- antiperovskite Mn₄N in Pm3̄m, no. 221: PBEsol+DMFT maximum long-time d-shell magnetic moment in the paramagnetic phase 3.862 μB, largest instantaneous d-shell moment m_inst 3.953 μB
- niobium carbide (NbC) in Amm2, no. 38: PBEsol+DMFT maximum long-time d-shell magnetic moment in the paramagnetic phase 0.127 μB, largest instantaneous d-shell moment m_inst 1.659 μB, quasiparticle mass renormalization 1.091
- intermetallic NbNi₁₄Zn in P4/mmm, no. 123: PBEsol+DMFT maximum long-time d-shell magnetic moment in the paramagnetic phase 0.352 μB, largest instantaneous d-shell moment m_inst 1.743 μB
- A15 PtMo₃ in Pm3̄n, no. 223, Ni_Mo, 1 of 24 replaced: PBEsol+DMFT maximum long-time d-shell magnetic moment in the paramagnetic phase 0.149 μB, largest instantaneous d-shell moment m_inst 1.796 μB
- V₂Nb₃C₂N₃ in P3m1, no. 156: PBEsol+DMFT maximum long-time d-shell magnetic moment in the paramagnetic phase 0.224 μB, largest instantaneous d-shell moment m_inst 1.737 μB
- Mn2Pd3Ag4Au2 in C2/m: PBEsol+DMFT maximum long-time d-shell magnetic moment in the paramagnetic phase 3.959 μB, largest instantaneous d-shell moment m_inst 4.036 μB
- RuRhCo in P3m1, neutral Ru-on-Co antisite, 27-atom cell: PBEsol+DMFT maximum long-time d-shell magnetic moment in the paramagnetic phase 0.577 μB, largest instantaneous d-shell moment m_inst 1.607 μB
- intermetallic NbRhCo₄ in F4̄3m, no. 216, Zn_Co, 1 of 16 replaced: PBEsol+DMFT maximum long-time d-shell magnetic moment in the paramagnetic phase 0.632 μB, largest instantaneous d-shell moment m_inst 1.753 μB
- Ru2Al3 in I4/mmm: PBEsol+DMFT maximum long-time d-shell magnetic moment in the paramagnetic phase 0.027 μB, largest instantaneous d-shell moment m_inst 1.364 μB
- magnesium tin cobalt fluoride (MgSnCoF₆) in P312, no. 149: PBEsol+DMFT maximum long-time d-shell magnetic moment in the paramagnetic phase 2.929 μB, largest instantaneous d-shell moment m_inst 2.940 μB
- intermetallic TaNbMoMn in P4mm, no. 99, Fe_Mn, 1 of 8 replaced: PBEsol+DMFT maximum long-time d-shell magnetic moment in the paramagnetic phase 0.448 μB, largest instantaneous d-shell moment m_inst 1.924 μB
- intermetallic RuPt in P6̄m2, no. 187: PBEsol+DMFT maximum long-time d-shell magnetic moment in the paramagnetic phase 0.261 μB, largest instantaneous d-shell moment m_inst 1.632 μB, quasiparticle mass renormalization 1.188